Calculated properties

formula, space group, method, hole mass (harmonic mean over directions) [m_e]
C5H8Se3, C2/c, DFT (LDA), 2.182